Calculated properties

We ran DFT-r2SCAN on the (301) surface of PuPd8 (I4/mmm) (remark: on (301), S next to Pd and Pu, H to Pd) and found that its dissociative chemisorption energy of H2S with fragments on neighbouring sites at the r²SCAN level is -1.65 eV.
We ran DFT-r2SCAN on orthorhombic MgVO3 (Cmcm, no. 63) and found that its modulus of rigidity is 37 GPa and its tensile modulus is 100 GPa.
We ran DFT-r2SCAN on the (105) surface of HfTi2N2 (Immm) and found that its specific surface energy is 2.20 J m-2.
We ran r²SCAN+rVV10 on tetragonal Hg2CdSeS2 (I-4m2, no. 119) and found that its net spin moment is 0.00 Bohr magnetons per atom.
We ran r²SCANh on cubic Y16CuZn7S32 (P-43m, no. 215) (remark: the magnetic order is undecided) and found that its net spin moment is 0.02 Bohr magnetons per atom.
When schiavinatoite (NbBO4) is calculated with r²SCAN+rVV10, without spin-orbit coupling, over all directions, the electron band mass is 4.89 m₀.
When Ba2GeAs2 (P21/c) is calculated with DFT-r2SCAN, the modulus of rigidity is 23 GPa and the tensile modulus is 57 GPa.
We ran DFT-r2SCAN on monoclinic ZrV2Se4 (Cm, no. 8) and found that its largest site-resolved magnetic moment is 2.28 μ_B, its saturation magnetization is 0.00 T and its ferromagnetic stabilization energy relative to the lowest competing magnetic order is -130 meV per magnetic atom.
We ran DFT-r2SCAN on monoclinic ZrTi5N6 (C2/m, no. 12) and found that its B0 is 284 GPa.
We ran r²SCAN+rVV10 on triclinic PtC6N4H12Cl2 (P-1, no. 2) and found that its B0 is 13 GPa.
When tetragonal InSn2I5 (I4/mcm, no. 140) is calculated with DFT-r2SCAN, the density is 5.27 g cm⁻³, the signed distance to the hull of all other phases (positive above) is 31 meV atom⁻¹ and the E_coh is 2.41 eV atom⁻¹.
We ran DFT-r2SCAN on a (1 1 0) slab of monoclinic Cu2HgSiSeS3 (Cm, no. 8) and found that its specific surface energy is 0.42 J m-2.
When Ca6GeO8 (Fm-3m) is calculated with r²SCAN, at 300 K with vibrations, the r2SCAN volume at 300 K including vibrational effects is 14.03 Å^3/atom.
When tetragonal Zr5TaSi4 (P4/m, no. 83) is calculated with DFT-r2SCAN, the ΔEf is -0.90 eV atom⁻¹.
When tetragonal CaPd4As2 (P42/mnm, no. 136) is calculated with DFT-r2SCAN, the modulus of rigidity is 39 GPa and the tensile modulus is 106 GPa.
When the (210) surface of Y3InN (Pm-3m) is calculated with DFT-r2SCAN, the specific surface energy is 1.49 J m-2.
When tetragonal ZrTi2Ge (P42/n, no. 86) (spin-restricted) is calculated with DFT-r2SCAN, the density is 5.89 g cm⁻³, the E_coh is 5.20 eV atom⁻¹ and the DOS(EF) is 1.058 per eV per atom.
We ran DFT-r2SCAN on tetragonal CoNiGa2 (P4/mmm, no. 123) (spin-restricted) and found that its volume is 11.7 Å^3/atom.
When a (0 1 3) slab of orthorhombic Er2Al (Pnma, no. 62) is calculated with DFT-r2SCAN, the work function Φ is 3.50 eV.
When the (111) surface of Nd3Au3Sb4 (I-43d) is calculated with r²SCAN+rVV10, the specific surface energy is 1.20 J m-2.
We ran DFT-r2SCAN on a (1 1 5) slab of tetragonal Pt15AlSn4 (P4/mmm, no. 123) and found that its specific surface energy is 1.49 J m-2.
When triclinic Y7ScCr8Te8O48 (P-1, no. 2) is calculated with r²SCAN+U, the B0 is 163 GPa.
We ran DFT-r2SCAN on a (1 0 2) slab of tetragonal AgZn2AlS4 (I-42m, no. 121) and found that its specific surface energy is 0.56 J m-2.
We ran DFT-r2SCAN on the (010) surface of Ti3Mo3B4 (Amm2) and found that its specific surface energy is 3.35 J m-2.
When a (3 1 0) slab of cubic Sc3TlB (Pm-3m, no. 221) is calculated with DFT-r2SCAN, the specific surface energy is 1.51 J m-2.
We ran DFT-r2SCAN on Bi15Sc16MoS48 (R3) (remark: the magnetic order is undecided) and found that its net spin moment is 0.04 Bohr magnetons per atom.
We ran DFT-PBEsol on orthorhombic YSc2Mg2 (Cmcm, no. 63) and found that its ΔEf is -0.03 eV atom⁻¹.
We ran the study of doping limits (r²SCAN+rVV10, against HSE06's band edges) on kesterite Cu2BeSnSe4 and found that its n-type dopability limit below the conduction-band minimum (CBM) is 0.45 eV and its p-type pinning energy relative to the VBM is 0.00 eV.
In the lab, WSe2 (P63/mmc) shows a Young's modulus of 258.6 GPa (monolayer). We ran r²SCAN+rVV10 on 2H-WSe2 and found that its modulus of rigidity is 38 GPa and its tensile modulus is 92 GPa.
We ran DFT-r2SCAN on β1-Mg3In and found that its density is 3.51 g cm⁻³, its signed distance to the hull of all other phases (positive above) is -9 meV atom⁻¹, its E_coh is 2.00 eV atom⁻¹ and its DOS(EF) is 0.40 per eV per atom.
We ran DFT-r2SCAN on a (11-22) slab of trigonal KP3O8 (P-3, no. 147) and found that its specific surface energy is 0.50 J m-2.
When a (0 0 1) slab of monoclinic MnTh4O4Se5 (C2/m, no. 12) is calculated with DFT-r2SCAN (remark: on (001), next to Se and Th), the r2SCAN activation energy for H2 dissociation from the gas phase is 0.707 eV, the ΔE‡_diss(H2*, r²SCAN) is 0.93 eV, the r2SCAN saddle-point energy for H2 dissociation is 0.71 eV and the dissociative chemisorption energy of H2 with fragments on neighbouring sites at the r²SCAN level is -0.29 eV.